Calculated properties

crystal & symmetry & theory & formation energy [eV atom⁻¹] \\
\hline
MnSb4 & #12 & PET-OMat-S (machine-learned potential) & 0.06 \\
GeHfO8Zr2 & #115 & PBEsol & -2.99 \\
Cu2PbS4Zn & #121 & r²SCAN & -0.48 \\
Al2BIn3N6 & #157 & PET-OMat-S (machine-learned potential) & -0.35 \\